Formula, Symmetry, System, measured, Method, Remark, Result
Ta3Co8Al, No. 12, -, -, r2SCAN, doubtful: it includes the strain energy of another functional's geometry, formation energy -0.14 eV/atom
Sc2InGaO6, No. 164, "(10-10) face, slab thickness = 11.7 Å", -, rSCAN, doubtful: it includes the strain energy of another functional's geometry, surface energy 0.94 J/m²
Zn5S3SeTe, No. 8, "neutral Se-on-S antisite defect (site 3 of 3), 30 atoms per supercell, pure elements as reference", -, r2SCAN, doubtful: it includes the strain energy of another functional's geometry, formation energy 0.12 eV
tantala (Ta2O5), No. 65, "(110) face, slab thickness = 11.1 Å", -, optB88-vdW, -, ionisation energy 6.73 eV
RhCo, P-6m2, "Ni substituting for Co, under +2% of biaxial strain in the (0001) plane, 8.33% Ni", -, PBEsol, -, "near-Fermi-level density of states (DOS, window half-width ≈ 0.4 eV) 1.243 states/eV per atom; degree of spin polarisation around E_F -10.17 %; M_tot per cell 28.34 μ_B; maximum local spin moment 1.952 μ_B"
calcite-type gallium borate, -, "neutral B vacancy, 40-atom host supercell", -, PBEsol, -, M_tot per cell 3 μ_B; maximum local spin moment 0.704 μ_B
WPI, No. 186, "sheet, 1L nanosheet", -, r2SCAN+rVV10, -, work function φ 3.04 eV
Si2CGe, Pmn21, "(100) surface, 8.4 Å film", -, PBE, -, mean nearest-neighbour (NN) spacing 2.003 Å; geometric slab thickness excluding atomic radii 8.174 Å; minimum distance between any two atoms 1.788 Å
Ti3MoW2Se12, No. 189, -, -, LDA, doubtful: it includes the strain energy of another functional's geometry, formation energy -0.81 eV/atom
hessite (silver telluride), -, "(010) face, slab thickness = 8.8 Å", -, revPBE, doubtful: it includes the strain energy of another functional's geometry, surface energy 0.16 J/m²
Sc4AlInN6, No. 8, -, -, PBE, -, electron effective mass 0.40 m_0
Sn2S3Se, No. 26, "sheet, 1L nanosheet", -, PBE0@PBE, doubtful, EA 4.62 eV
GaAlTeO6, No. 113, "(100) face, slab thickness = 9.1 Å", -, HSE06@PBE, -, computed min. direct gap 2.741 eV
Y2PF3, No. 65, "Si-for-P substitution, sublattice concentration 1/4", -, optB88-vdW, -, M_tot per cell 0.999 μ_B; maximum local spin moment 0.211 μ_B
ZrTiO4, P2/c, "(001) surface, 10.3 Å film", -, PBE, -, surface energy 0.95 J/m²
orthorhombic tridymite (silica), No. 20, "(110) face, slab thickness = 4.4 Å", "bulk SiO2 (α-quartz, P3121): band gap = 8.9 eV", HSE06@PBE, -, computed bandgap energy 7.28 eV